## Ir2Ni (Pnma), neutral vacant Ir site (VIr) (site 2 of 2), calculated in a cell of 24 atoms
r2SCAN+SOC results
electronic DOS in a window of about ±0.4 eV centered on the Fermi energy: 1.284 states/eV per atom